| crystal | space group | case | functional | remark | result | experimental value |
|---|---|---|---|---|---|---|
| Ir₂GdKS₆ | P4/mmm, no. 123 | at 4 GPa | HSEsol | - | calculated band gap 0.00 eV | - |
| InP | - | - | GGA-PBEsol | doubtful | static dielectric constant 15.2 | static permittivity = 12.4 (zincblende, 298 K) |
| cubic PtK₂Br₆ | - | - | TASK | - | calculated band gap 1.71 eV | - |
| PdCoFe | Imm2, no. 44 | - | GGA-PBEsol | - | magnetic moment 1.59 μB per atom | - |